Simulation summary

monoclinic Zr$_{2}$RuSi$_{2}$ [#12]; r²SCAN; formation energy: -1.0 eV atom⁻¹
tetragonal Sb$_{2}$OSe$_{2}$ [#129]; HSE06+D3; theoretical E$_{gap}$: 0.1 eV
hexagonal TiPtGa [#194]; r²SCAN; V/N: 15 A^3/atom
CdGeO$_{3}$ ilmenite; r2SCAN with independent particles and HSE06's gap, at 589 nm; birefringence Δn at 589 nm for a photon energy below the direct gap: 0.022; real part of the refractive index at 589 nm (provided the direct gap exceeds the photon energy): 2.01
TiSnO4 [Cmmm]; r2SCAN+rVV10; ρ: 5.71 g/cm³; signed distance to the hull of all other phases (positive above): 22 meV per atom; cohesive energy: 5.94 eV atom⁻¹
orthorhombic CrCoB$_{3}$ [#63]; r²SCAN; total magnetic moment per atom: 0.0 μB per atom
SrNd2O4 [Fd-3m], temperature: 300, mass of: Sr, mass: 200.0; Boltzmann equation in r2SCAN, with Sr's mass set to 200; coherence fraction κ$_{C}$/(κ$_{P}$ + κ$_{C}$) at 300 K from r2SCAN BTE calculations with one element's mass modified: 4.25 %; 4-phonon to total scattering rate ratio τ$_{4ph}$⁻¹/τ$_{tot}$⁻¹ for heat-carrying modes with one element's mass rescaled (phonon BTE, r2SCAN, 300 K): 3.8 %; phonon mean free path at 50% cumulative lattice thermal conductivity at 300 K (BTE, r2SCAN, one element's mass changed): 128.0 nm; lattice thermal conductivity along the a axis at 300 K from the Boltzmann transport equation in r2SCAN with the atomic mass of one element changed: 9.72 W m-1 K-1; b-axis lattice thermal conductivity at 300 K (BTE, r2SCAN) with the atomic mass of one element changed: 9.72 W m-1 K-1; c-axis lattice thermal conductivity at 300 K from the Boltzmann transport equation in r2SCAN with the atomic mass of one element altered: 9.72 W m-1 K-1
alpha-ThSiO$_{4}$; Boltzmann equation in r2SCAN; relative coherence contribution to the lattice thermal conductivity at 300 K (BTE, r2SCAN): 2.00 %; κ$_{L}$ anisotropy (max/min) at 300 K from the r²SCAN phonon BTE: 1.25; minimum over directions of the lattice thermal conductivity κ$_{l}$ at 300 K from r2SCAN Boltzmann transport: 14.17 W m-1 K-1; mean relative phonon linewidth at 300 K (BTE, r2SCAN): 0.90 %; mean phonon thermal conductivity at 300 K calculated with the r2SCAN functional: 15.4 W m-1 K-1
monoclinic Hf$_{4}$S [#13]; r²SCAN; total magnetic moment per atom: 0.0 μB per atom
monoclinic CaLaMnNbO$_{6}$ [#4], temperature: 300; r2SCAN+U (remark: without scattering by spins); phonon thermal conductivity κ$_{ph}$ in the direction where it is highest, from the Boltzmann equation with r2SCAN+U at 300 K: 2.84 W m-1 K-1; average lattice thermal conductivity of the isotopically pure crystal at 300 K (BTE, r2SCAN+U): 2.66 W m-1 K-1; BTE-calculated LTC along the a axis at 300 K using r2SCAN+U: 2.81 W m-1 K-1; b-axis κ$_{L}$ at 300 K from the phonon BTE with r2SCAN+U: 2.61 W m-1 K-1; phonon thermal conductivity in the c direction at 300 K from the BTE with r2SCAN+U force constants: 2.57 W m-1 K-1
orthorhombic TaI$_{2}$Br$_{2}$(001) slab [#71]; r2SCAN+rVV10; surface formation energy: 0.2 J/m2
chalcopyrite CuBSe$_{2}$; HSE06; theoretical E$_{g}$ (direct): 2.38 eV; ρ: 5.68 g/cm³; signed distance to the hull of all other phases (positive above): -8 meV per atom
hexagonal TmTaB$_{4}$ [#191]; r²SCAN; ρ: 10.82 g/cm³; signed distance to the hull of all other phases (positive above): -85 meV per atom; DOS at the Fermi level: 0.15 per eV per atom
MgSc2O4 [Fd-3m]; HSE06; theoretical E$_{gap}$: 5.8 eV
monoclinic TlInTe [#14]; r2SCAN+rVV10; V/N: 31 A^3/atom
Ti4NbC3N2 [R-3m], compare: mixture; BEEF-vdW; energy of formation ΔE$_{f}$ at the BEEF-vdW level: -1.111 eV atom⁻¹; formation energy uncertainty from the BEEF-vdW ensemble: 0.182 eV atom⁻¹; ensemble spread of the energy of decomposition into competing phases: 6 meV per atom; ensemble fraction with E < E(competing-phase mixture): 5 %
orthorhombic MgVO$_{3}$ [#63]; HSE06; MFP below which phonons contribute 50% of κ$_{lat}$ at 300 K (HSE06, BTE): 85.6 nm; HSE06-BTE ratio of four-phonon to total scattering for heat-conducting modes at T = 300 K: 17.4 %; ratio of polycrystalline to single-crystal lattice thermal conductivity for 50 nm grains at 300 K in HSE06: 45.2 %
hexagonal KZnP [#194]; r²SCAN; r2SCAN electronic dielectric constant: 6.87
tetragonal Cu$_{2}$InGaTe$_{4}$ [#82]; r2SCAN+rVV10; compression modulus: 55 GPa
ZnTe [F-43m], temperature: 300, grain: 20; Boltzmann equation in PET-MAD, on a structure that the potential relaxed and DFT didn't; mean phonon thermal conductivity κ$_{ph}$ at 300 K from the Peierls-Boltzmann equation with a learned interatomic potential: 28.19 W m-1 K-1; phonon thermal conductivity in the direction of highest conductivity at 300 K from Boltzmann transport calculations with an ML potential: 28.19 W m-1 K-1; lattice contribution to the thermal conductivity at 300 K, minimized over direction (Boltzmann equation, ML interatomic potential): 28.19 W m-1 K-1; κ$_{L}$ anisotropy (max/min) at 300 K from the phonon BTE with an ML potential: 1.00; mean lattice contribution to the thermal conductivity at 300 K with all elements monoisotopic (Boltzmann equation, machine-learnt potential): 29.56 W m-1 K-1; average phonon linewidth as a percentage of frequency at 300 K from a BTE calculation with a machine learning potential (MLP): 0.94 %; vs expt.: thermal conductivity = 0.18 W/(cm K), or 18 W/(m K) (300 K, lattice part)
monoclinic Ba$_{3}$Ge$_{2}$N$_{2}$ [#11]; r2SCAN+rVV10; b-axis plasma frequency: 3.32 eV; ħω_p,c: 0.50 eV; intraband plasma frequency maximised over crystal directions: 3.32 eV
tetragonal Nb$_{3}$As [#86]; r²SCAN; shear modulus: 68 GPa; modulus of elasticity: 182 GPa
orthorhombic Y$_{4}$BTe$_{3}$ [#65]; r²SCAN; total magnetic moment per atom: 0.0 μB per atom
monoclinic AgAuTe [#14]; HSE06; theoretical E$_{gap}$: 0.0 eV
orthorhombic NiTe$_{2}$O$_{5}$ [#62]; r2SCAN+U; ρ: 5.68 g/cm³; signed distance to the hull of all other phases (positive above): 8 meV per atom; vs expt.: density = 5.71 g/cm³ (single crystal)
V2SiO5 [I41/amd]; r²SCAN; V/N: 11 A^3/atom
rhombohedral Ca$_{3}$SnSe$_{4}$ [#166], temperature: 300; r2SCAN+rVV10; κ$_{L}$ along c at 300 K (r2SCAN-BTE): 1.92 W m-1 K-1
Ti3Cu2O [P4132], (100) surface; r2SCAN+rVV10; surface formation energy: 2.3 J/m2
cubic Er$_{4}$Si$_{3}$ [#220]; HSE06 (remark: without scattering by electrons; metallic, and in good metals electrons carry most of the heat; the lattice part leaves out scattering by electrons, so may be too high); HSE06 lattice thermal conductivity in the a direction at 300 K from the phonon BTE: 6.78 W m-1 K-1; b-axis lattice thermal conductivity at 300 K (HSE06, phonon BTE): 6.78 W m-1 K-1; HSE06 κ$_{ph}$(300 K) along the crystallographic c axis from the Peierls–Boltzmann equation: 6.78 W m-1 K-1; average lattice thermal conductivity without isotope scattering at 300 K from the Boltzmann transport equation using HSE06: 6.85 W m-1 K-1; BTE-calculated κ$_{latt}$ in the direction of easiest heat flow at 300 K (DFT-HSE06): 6.78 W m-1 K-1
orthorhombic ScGeTe$_{4}$(010) slab [#36]; r2SCAN+rVV10; surface formation energy: 0.2 J/m2
trigonal Na$_{2}$SrO$_{2}$ [#164]; r²SCAN; ρ: 3.66 g/cm³; signed distance to the hull of all other phases (positive above): 16 meV per atom; cohesive energy: 3.91 eV atom⁻¹
monoclinic Ag$_{2}$CdSiTe$_{3}$S [#8]; HSE06+D3; total magnetic moment per atom: 0.0 μB per atom